## Al3InGa2P3As3 (Cm)
r²SCAN results
remark: doubtful: it includes the strain energy of another functional's geometry
alloy formation enthalpy from the R3m parent compounds AlGaPAs and AlInPAs: -2.675 meV/atom